compound	case	theory	remark	integrated spin magnetization in the atom's Voronoi volume [electrons]
baddeleyite-type hafnium dioxide	nearest-neighbor Sc_Hf–Sc_Hf pair, charge -1, spin 1/2, about C1 symmetry, nucleus: Sc with 7 O at 2.06 to 2.26 Å, part of the defect, 2.14 Å from the atom with the most spin	r2SCAN on HSE06 geometries	this charge is never the stable one	-0.013